First-principles data

r2SCAN+rVV10 predicts that Cu_4/Ge(100)-p(2×2), clean, asymmetric dimers (lowest form found, unreacted with the surface) (remark: this method missed its lab check; an atom lies within the surface; may include a change of the surface itself; includes the cost of raising sunken adatoms to the surface; includes a change of depth between the clusters) has an energy to detach one atom as an isolated adatom of 0.09 eV.